Simulation summary

Q: What does PBEsol (partly with r2SCAN force constants) + T-matrix and Boltzmann transport give for zinc on the indium site in bixbyite In₂O₃ in Ia3̄, No. 206 (C2 In site, neutral charge state, 1 unpaired electron) (remark: the same calculation in r2SCAN missed its lab check; leaves out scattering by the defect's spin or reorientation; the change in the bonds probably reaches beyond the atoms calculated; sensitive to a small gap between the defect's levels)?
A: The lattice thermal conductivity at room temperature for a defect concentration of 1 × 10¹⁷ cm⁻³ is 12.8 W/(m·K), the κ_lat(300 K) at a defect concentration of 1×10¹⁸ cm⁻³ is 12.8 W/(m·K), the κph (T = 300 K, n_def = 1 × 10¹⁹ cm⁻³) is 12.7 W/(m·K), the lattice thermal conductivity at room temperature for a defect concentration of 1 × 10²⁰ cm⁻³ is 11.8 W/(m·K) and the phonon thermal conductivity at room temperature and a defect density of 1 × 10²¹ cm⁻³ is 8.33 W/(m·K).

Q: What does rev-vdW-DF2 give for the band of the bend of OH bonded to two Zn (mixed with the W-F stretch of F bonded to W; the lower in wavenumber of 2 such; one mode per cell) at the reacting site before the step O-H* + O-WF5* → (O)2WF4* + HF (earlier: WF6 binds at O-H and loses F as HF) on amorphous InGaZnO4 with 6.9 OH per nm² (1.2 nm² cell) (remark: such values missed their lab check in r2SCAN+rVV10; one small patch, and a learned potential made the glass)?
A: The harmonic normal-mode frequency is 633 cm-1.

Task: estimate the LAK on r2SCAN geometries result for an O atom (bonded to 1 In, 1 Ga and 1 Zn; 3.97 Å from the defect) at interstitial H (charge +1; as a hydroxyl; nearest metals Zn at 2.5 Å, In at 2.5 Å, Ga at 2.7 Å, In at 2.7 Å and In at 2.9 Å) in amorphous InGaZnO_x (In/Ga/Zn molar ratio 2/1/1) (remark: such values missed their lab check; a learned potential made the glass; includes a lasting rearrangement of the glass).
Answer: ¹⁷O NMR quadrupolar coupling parameter C_Q 2.73 MHz

Q: What does harmonic transition-state theory on RPBE//rev-vdW-DF2 give for the reaction Rh(Me-amd)(CO)2* → Rh(CH3NC(CH3)NCH2)(CO)2* + H* on Rh(111) precovered with 10.2 H per nm² (1.57 nm² cell, Me-amd: N,N'-dimethylacetamidinate) (remark: a ligand is bound by another atom than usual; may be too fast, as any rise to the separated fragments isn't counted)?
A: The log10 of the forward rate coefficient in s⁻¹ at 200 °C is 10.6, the log10 of the forward rate coefficient in s⁻¹ at 300 °C is 11.3 and the log10 of the forward rate coefficient in s⁻¹ at 400 °C is 11.8.

Q: What does r2SCAN on HSE06 geometries give for a defect pair of a silicon vacancy and boron on the silicon site in 3C-SiC in F4̄3m, No. 216 (3C polytype, charge -1, spin 1, about Cs symmetry, nucleus: C with 3 Si at 1.84 to 1.85 Å, 3.4 Å from the atom with the most spin, mean of 2 alike) (remark: the ground state is unsure; may be spin-contaminated; in a test radical the isotropic part was over 25% off the all-electron value)?
A: The isotropic ¹³C hyperfine coupling constant is 79.4 MHz and the anisotropic ¹³C HFC A_aniso (A∥ = A_iso + 2A_aniso) is 29.9 MHz.

Task: estimate the optB88-vdW//rev-vdW-DF2 result for adsorbed AlH(CH₃)₂ → adsorbed Al(CH₃)₂ + adsorbed H on η2-CuAl(001) with Al/Cu termination, lattice axes labelled so that b < c < a (remark: the same calculation in rev-vdW-DF2 missed its lab check).
Answer: activation energy from the adsorbed reactant 0.74 eV and ETS − E(gas-phase reactant) -1.01 eV

Task: estimate the rev-vdW-DF2 result for an atomic I adsorbate on the Si termination of NiSi₂(111) after preadsorption of Cl to an areal density of 7.8 atoms/nm² (1.15 nm² of surface per periodic cell) (remark: the surface itself rearranges; the layer rearranges into a higher form than its reference, and a lower one may exist).
Answer: smallest bond length between I of the adsorbate and Si of the surface 2.47 Å

Q: What does DD-RSH-CAM give for calcium on the aluminum site in rhombohedral LaAlO₃ (remark: a charge may not be stable; this method missed its lab check on levels)?
A: The E_ZPL (electron capture, initial charge 0) is 5.06 eV, the relaxation energy for electron capture in charge state 0 is 1.62 eV, the mean phonon energy ħω for electron capture at q = 0 is 66 meV, the Huang–Rhys factor (lower bound) for electron capture in the 0 charge state is 24.6, the classical barrier for nonradiative electron capture in the 0 charge state is 1.82 eV and the peak emission energy Eem for electron capture at charge 0 (if radiative) is 3.44 eV.

Task: estimate the RPBE on rescaled r2SCAN geometries result for one N atom captured by the Ti monovacancy in hexagonal titanium boride TiB₂ in P6/mmm, No. 191 (N coordinated by 2 B) (remark: not checked against measurements).
Answer: binding energy of interstitial nitrogen to the vacancy excluding ZPE (positive for attraction) 1.92 eV and zero-point-corrected vacancy binding energy E_bind of interstitial N (ZPE from r2SCAN, positive when binding is favorable) 1.96 eV

Task: estimate the rev-vdW-DF2//r2SCAN+rVV10 result for the etch step (*Ge)GeBr3 + HBr(g) → *GeH + GeBr4(g) (HBr breaking the last Ge-Ge back bond; once the site has reacted with 2 Br2) on Ge(100)-(2×1):Br with one Br per dimer atom (computational cell spanning 1.28 nm² in the surface plane) (remark: r2SCAN+rVV10 missed its lab check on barriers; a barrierless path may exist; a higher saddle may lie on the way; includes the strain of a crowded layer; other bonds change too; the saddle covers only a later part of the step).
Answer: reaction barrier relative to the initial structure of the pathway 0.84 eV and relative TS energy (separated reactants = 0) -0.30 eV

Task: estimate the PBEsol ΔSCF on r2SCAN+rVV10 geometries result for an O atom (bonded to C, and to 3 Ta of the surface) of intact adsorbed acetic acid on clean Ta(110) surface (areal coverage of 0.81 per square nanometer) (remark: at best metastable, as a reacted form is lower).
Answer: O 1s BE (vs. EF, one-point calibration to experiment) 532.34 eV

Q: What does TASK give for an O vacancy near the interface of orthorhombic HfO2(100) on amorphous SiO2 (1.8 Å into the orthorhombic HfO2 from interface 2, at a site bonded to 3 Hf) (remark: one site in one model; shallow levels aren't counted)?
A: The lowest-formation-energy charge state at the VBM of orthorhombic HfO₂ is 2 e and the lowest-energy charge state with the Fermi level at the conduction-band minimum of orthorhombic HfO₂ is -2 e.

Task: estimate the result of a collision-limit estimate on ωB97M-V//PBE0-D3(BJ) for the gas-phase reaction Pd(C5Me5)2 → Pd(C5Me5) + C5Me5 (remark: not checked against measurements; a ground state's spin is unsure).
Answer: log10(k∞,max/s⁻¹) at 200 °C -6.1, log10(k∞,max/s⁻¹) at 300 °C -1.3 and log10(k∞,max/s⁻¹) at 400 °C 2.0

Q: What does r2SCAN meta-GGA give for a Ga atom (neighbours O at 1.86, 1.87 and 1.90 Å; H at 1.57 Å; nearest metal Zn at 2.99 Å; 1.57 Å from the defect) at an O vacancy holding two H (charge +2; as one H on metal and a hydroxyl; the missing O was bonded to 2 Ga and 1 Zn; nearest metals Ga at 1.6 Å, Zn at 2.7 Å, Ga at 2.8 Å, Ga at 2.8 Å and Ga at 3.1 Å) in amorphous In-Ga-Zn oxide (In:Ga:Zn = 1:2:1) (remark: not checked against measurements; a learned potential made the glass; without the cell's charged background, about 0.2 eV higher per unit of positive charge; with the core hole its sign may differ)?
A: The initial-state Ga 1s core-level binding energy shift relative to the Ga average in the defect-free film is 0.22 eV and the initial-state chemical shift of the Ga 1s XPS binding energy from the same atom's defect-free value is 0.14 eV.

Q: What does PBE0-D3(BJ) on r2SCAN+rVV10 geometries give for the reaction Si-CH3 + CH3OH → Si-OCH3 + CH4 of one molecule with one Si-CH3 bond in organosilicate glass (SiCOH) with one methyl group to each Si (modelled as Si22C22O33H66) (at one 1.84 Å bond picked for a low transition state, with the attacked Si bonded to 3 O and 1 C, and the leaving C to 3 H and 1 Si at angles of 111°, 111° and 112° to the bond) (remark: the glass is a bond-switching model)?
A: The calculated band gap Eg at Γ of the pristine host (no molecule present) is 7.60 eV, the calculated HOMO–LUMO gap of the reactant-complex cell at Γ is 7.66 eV, the calculated Eg (Γ point, TS) is 7.31 eV and the calculated supercell band gap at Γ in the product state is 7.67 eV.

Q: What does PBE0-D3(BJ) on r2SCAN+rVV10 geometries give for one triplet O2 molecule in a-Ta₃N₅ (most favorable site in one cell, center to nearest glass atom 2.32 Å before insertion, shortest contact after insertion 2.23 Å for O–Ta) (remark: not checked against measurements; a learned potential made the glass; bonds of the glass change; the search can miss sites where the gas takes an electron or reacts; for the intact gas, which may also react with the glass; the gas is partly an ion, which semilocal DFT favours; some of the gas's spin passes to the glass)?
A: The binding energy of the dissolved species in the host (free gas as zero, negative if bound) is 0.51 eV.